At the ωB97X-D3(BJ) level, the gas-phase ligand-exchange reaction TiF₄ + Si₂H₆ → TiHF₃ + SiH₃SiH₂F shows a S(TS) − S(separated reactants) at 298 K and 1 bar on the singlet spin surface of -143.6 J/(mol K) and a ZPE(TS) − ΣZPE(isolated reactants) for the singlet path of 5.3 kJ mol⁻¹.